Q: What does r²SCAN give for PbB2ZrSO5 (space group P1)?
A: The calculated energy band gap is 3.63 eV.

Q: What does HSE06 give for ZrRuPtZn (space group Pmmm)?
A: The calculated energy band gap is 0.00 eV.

Task: estimate the GW (G0W0@r2SCAN) result for BeCd3TeS3 (space group R3m).
Answer: calculated energy band gap 2.26 eV

Q: What does HSE12s+SOC give for Hf3Ge3N8 (space group R-3m)?
A: The calculated energy band gap is 0.69 eV.

Q: What does DD-RSH-CAM give for Rb3K3OSe2 (space group Fmm2)?
A: The calculated energy band gap is 3.17 eV.

Task: estimate the mBEEF result for Mg2CdO3 (space group P-3m1) (biaxial ε∥ = +1.6%, (10-10) plane).
Answer: calculated energy band gap 2.49 eV

Task: estimate the HSE06 result for RbAuSeTe2 (space group C2/c).
Answer: calculated energy band gap 1.19 eV

Task: estimate the HSE06 result for orthorhombic CrB (shear strain of +2.4% between the [100] and [010] directions).
Answer: calculated energy band gap 0.00 eV
When unstrained CrB (orthorhombic, Bf type, Cmcm) is measured, the band gap is 0 eV (metallic, no gap).

Q: What does HSE06 give for HfPS (space group P4/nmm)?
A: The calculated energy band gap is 0.00 eV.

Task: estimate the PBEsol result for Mn2Ru4Al3In3 (space group I4/mmm) (at the lattice parameters of Mn2Fe4Al3In3) (remark: doubtful: it relaxed to a cell whose proportions differ from the given one's by over 8%).
Answer: calculated energy band gap 0.00 eV

Task: estimate the HSE06 result for La2Y2GePTe2 (space group P2/m).
Answer: calculated energy band gap 0.00 eV

Q: What does HSE06 give for SrZn4 (space group I4/mmm)?
A: The calculated energy band gap is 0.00 eV.

Q: What does HSE06 give for PtPd2Cu (space group Cmmm)?
A: The calculated energy band gap is 0.00 eV.

Task: estimate the DD-RSH-CAM result for BaO2 (space group C2/m).
Answer: calculated energy band gap 5.72 eV

Task: estimate the rMS-RPBEl result for Rb2NaAgTiSe4 (space group C222) (at 4 GPa).
Answer: calculated energy band gap 1.52 eV

Q: What does M06-SX give for Al5P4Sb (space group Imm2) (on the lattice of Ga5P4Sb)?
A: The calculated energy band gap is 1.14 eV.